DFT results

Compound  System  Theory  Remark  Result
Ag in place of one Ru atom 3.0 Å below the Ru(10-10) surface  -  r2SCAN+rVV10 on rescaled rev-vdW-DF2 geometries  the same calculation in rev-vdW-DF2 missed its lab check on pure metals  substitution energy E_sub (Ag on the Ru site, elemental solid reference states) 1.98 eV; segregation energy relative to the equivalent site 4.6 Å below the surface (negative if this site is favored) 0.17 eV
Mo in place of one Si atom in the top plane of the Ru/Si-terminated CsCl-type RuSi(110) surface  -  RPBE on rescaled rev-vdW-DF2 geometries  the same calculation in rev-vdW-DF2 missed its lab check on pure metals  substitution energy E_sub (Mo on the Si site, elemental solid reference states) 1.80 eV; segregation energy relative to the equivalent site 4.2 Å below the surface (negative if this site is favored) -0.34 eV
single P impurity on a lattice site in the uppermost plane of the stepped (211) surface of Ir  -  r2SCAN+rVV10 on rescaled rev-vdW-DF2 geometries  the same calculation in rev-vdW-DF2 missed its lab check on pure metals  E_form(P_Ir) with respect to PH3(g) − 3/2 H2(g) and solid Ir -1.98 eV; segregation energy relative to the equivalent site 4.6 Å below the surface (negative if this site is favored) -3.29 eV
substitutional P on the Ti site 4.2 Å below the Si-terminated C49-TiSi2(021) surface  axes a < c < b, P relaxes off the site  rev-vdW-DF2  this method missed its lab check on pure metals; the real surface would probably be partly covered by its own adatoms  E_form(P_Ti) with respect to PH3(g) − 3/2 H2(g) and solid Ti 3.76 eV